Simulation summary

| crystal | space group | method | Ca 3d partial density of states at the Fermi level per eV per Ca atom | Zn 3d partial density of states at the Fermi level per eV per Zn atom | Ga 4s partial density of states at the Fermi level per eV per Ga atom | Ga 4p partial density of states at the Fermi level per eV per Ga atom |
|---|---|---|---|---|---|---|
| rhombohedral Ga5Zn12Ca2 | No. 166 | r2SCAN | 0.27 | 0.007 | 0.069 | 0.19 |